{"formula": "O solute at an interstitial site of the Σ27 (1 -4 1)/(-11 -4 5) asymmetric boundary in fcc Cu, 35.4°", "case": "number 2 of 91 candidate sites, most stable first, ranked by a machine-learned force field, solute areal density 1.23 nm⁻²", "xc": "r2SCAN meta-GGA", "minimum O–Cu separation [Å]": 2.01, "q_Bader(O solute) [e]": -1.12, "volume of the Voronoi polyhedron around the O solute [Å3]": 9.3}